Simulation summary

Within BEEF-vdW, InSiTe3 (space group P-31m) is found to have a volume of 34 Å³ per atom.
Within DFT (PBEsol), HgZn4Se2Te3 (space group R3m) (-2.4% uniaxial strain along [11-20]) is found to have a volume of 27 Å³ per atom.